Simulation summary

crystal & symmetry & case & functional & VBM depth below vacuum [eV] \\
\hline
orthorhombic ordered Hf0.5Zr0.5O2(010) slab & Pmmn & 7.1 Å film & BLYP & 5.5 \\